First-principles data

Q: What does DFT-r2SCAN give for a neutral P vacancy in Rb2NaP (P63/mmc) (32-atom cell)?
A: The total spin magnetic moment of the cell is 1 μB and the largest local spin magnetic moment μ$_{spin}$ is 0.028 μB.

Q: What does r2SCAN+rVV10 give for the (0 1 0) surface plane of orthorhombic Cr$_{5}$V (Cmmm) (slab thickness = 12.0 Å)?
A: The surface energy σ is 3.88 J m-2.

Task: estimate the DFT (LDA) result for the (0 0 1) surface plane of monoclinic Ge$_{2}$Si$_{2}$Sn (C2/m) (H-terminated 11.0 Å slab).
Answer: ionization potential (IP) 4.61 eV

Q: What does MACE-MPA-0 (machine-learned potential) give for AgAu3Hg4S4 (P-1)?
A: The atomic volume is 26.4 Å3/atom.

Q: What does DFT-r2SCAN give for F substituting for O in HfZr3O (R-3m) (1 in 7)?
A: The density of states within about 0.4 eV of the Fermi energy is 0.767 states/eV per atom.

Task: estimate the DFT-r2SCAN result for the (100) surface of Na4OI2 (I4/mmm) (6.9 Å film).
Answer: EA 2.05 eV

Q: What does DFT-HSE06 give for the (11$\bar{2}$0) surface plane of trigonal Li$_{2}$N$_{2}$U (P$\bar{3}$m1) (slab thickness = 3.4 Å) (remark: doubtful)?
A: The calculated E$_{g}$ is 0.32 eV.

Q: What does r2SCAN+D3(BJ)-ATM give for a Ge substitutional on C in monoclinic ZnCN$_{2}$ (zinc carbodiimide) (C2) (substituted fraction x = 1/8) (remark: doubtful: it includes the strain energy of another functional's geometry)?
A: The substitution energy is 3.32 eV.

Q: What does PET-OMAD-S (machine-learned potential) give for rhombohedral C$_{4}$MoNbTi$_{2}$ (R$\bar{3}$m)?
A: The lowest zone-center optical phonon frequency (negative if imaginary) is 113.3 cm^-1.

Q: What does DFT-PBEsol give for Ga substituting for Zn (site 1 of 5) in CdZn5SSe5 (P3m1) (1 in 15)?
A: The substitution energy is 1.28 eV.

Task: estimate the PET-OMat-S (machine-learned potential) result for an As substitutional on vanadium (12-fold site) in tetragonal B$_{2}$V$_{3}$ (P4/mbm) (substituted fraction x = 1/18).
Answer: substitution energy 1.92 eV

Q: What does DFT (LDA) give for K3RbCl8F4 (I4/mmm) (remark: doubtful: it includes the strain energy of another functional's geometry)?
A: The excess enthalpy over a mechanical mixture of P4/mmm RbCl$_{2}$F and P4/mmm KCl$_{2}$F is -0.449 meV atom⁻¹.

Q: What does SCAN+rVV10 give for Cs2CdGeSO3 (P1) (remark: doubtful: it includes the strain energy of another functional's geometry)?
A: The excess enthalpy over a mechanical mixture of I$\bar{4}$ Cs$_{2}$CdGeO$_{4}$ and I$\bar{4}$ Cs$_{2}$CdGeS$_{4}$ is 9.502 meV atom⁻¹.

Task: estimate the DFT (LDA) result for neutral interstitial H in rhombohedral F$_{6}$HgMn (R$\bar{3}$) (supercell size: 32 atoms).
Answer: total spin magnetic moment of the cell 13 μB and largest local spin magnetic moment μ$_{spin}$ 3.772 μB

Q: What does OFR2 give for an atomically thin sheet of monoclinic Ge$_{4}$SSe$_{2}$Te (Pm) (3L) (remark: doubtful)?
A: The ionization potential (IP) is 4.47 eV.

Task: estimate the DFT-r2SCAN result for a substitutional Se impurity in cubic Te (tellurium) (Pm$\bar{3}$m) (substituted fraction x = 1/64).
Answer: substitution energy 0.27 eV

Task: estimate the rev-vdW-DF2 result for monoclinic CCl$_{4}$Lu$_{4}$Si (P2/m).
Answer: excess enthalpy over a mechanical mixture of R$\bar{3}$m Lu$_{2}$CCl$_{2}$ and R$\bar{3}$m Lu$_{2}$SiCl$_{2}$ 52.26 meV atom⁻¹

Task: estimate the r2SCAN+rVV10 result for monoclinic GaIn$_{2}$N$_{5}$Sc$_{2}$ (C2/m).
Answer: calculated minimum direct energy gap 1.985 eV

Task: estimate the DFT-r2SCAN result for CdInPSe (R3m).
Answer: atomic volume 27.2 Å3/atom

Q: What does DFT-PBEsol give for the (110) surface of TiFeIrGa (F-43m) (4.2 Å film)?
A: The work function is 4.38 eV.

Task: estimate the DFT-r2SCAN result for a F substitutional on S in NiAs-type titanium monosulphide (substituted fraction x = 1/18).
Answer: substitution energy -0.11 eV

Task: estimate the DFT-PBEsol result for the (3 1 1) surface plane of fcc platinum (slab thickness = 7.1 Å).
Answer: work function 5.72 eV
When Pt (Fm-3m) is measured, the work function is 5.22 eV (photoelectric).

Task: estimate the DFT-PBEsol result for the (1 1 0) surface plane of orthorhombic CsPSSe$_{2}$ (Immm) (slab thickness = 5.7 Å).
Answer: surface energy σ 0.07 J m-2

Task: estimate the DFT-r2SCAN result for BaRu2BP (I4mm).
Answer: bulk modulus K 95 GPa

Task: estimate the DFT-PBEsol result for a (100) slab of Cu$_{2}$Si$_{2}$Y (ca. 8 Å thick).
Answer: density of states within about 0.2 eV of the Fermi energy 0.444 states/eV per atom

Task: estimate the DFT-r2SCAN result for the neutral Al vacancy (next to 4 Ag, 9 Al and 1 Sr) in monoclinic Ag$_{5}$Al$_{7}$Sr (Cm) (supercell size: 26 atoms).
Answer: average outward breathing displacement of the defect's nearest neighbours -0.038 angstrom and largest host-atom relaxation distance 0.117 angstrom

Task: estimate the mBEEF result for the (10$\bar{1}$0) surface plane of hexagonal AsIn$_{3}$P$_{2}$ (P6$_{3}$mc) (slab thickness = 10.9 Å).
Answer: calculated E$_{g}$ 1.15 eV

Q: What does DFT (LDA) give for the (11$\bar{2}$0) surface plane of kotulskite (palladium monotelluride) (slab thickness = 12.5 Å)?
A: The density of states within about 0.2 eV of the Fermi energy is 0.483 states/eV per atom.

Q: What does DFT-PBEsol give for the (010) surface of Mn2Co3Al (Cmmm) (11.9 Å film)?
A: The surface energy σ is 3.06 J m-2.

Q: What does DFT-PBEsol give for the neutral vanadium vacancy in tetragonal AlNi$_{2}$V (P4/mmm) (supercell size: 32 atoms)?
A: The density of states within about 0.4 eV of the Fermi energy is 0.855 states/eV per atom.

Task: estimate the rVV10 result for a neutral I vacancy (site 4 of 4) in TeI4 (P-1) (30-atom cell).
Answer: calculated largest gap near E$_{F}$ 0.339 eV and calculated E$_{gap}$ (HOMO-LUMO) 0.181 eV

Task: estimate the DFT-HSE06 result for the (1 0 0) surface plane of tetragonal RhV$_{7}$ (I4/mmm) (slab thickness = 10.4 Å).
Answer: work function 4.76 eV